Simulation summary

[RPBE//rev-vdW-DF2] atomic H adsorbed on Rh(211) precovered with 1.7 hfac per nm², 1.78 nm² cell, hfac: hexafluoroacetylacetonate (remark: the same calculation in rev-vdW-DF2 missed its lab check on clean surfaces; the layer has a lower arrangement that the search missed; the search may have missed a lower arrangement of the layer): formation energy (against H2(g)) = -0.42 eV
[r2SCAN+rVV10//rev-vdW-DF2] Ir(CH2CHCHCH) adsorbed on Ir(100) (remark: the same calculation in rev-vdW-DF2 missed its lab check): formation energy (against Ir(s), CH4(g) and H2(g)) = 3.37 eV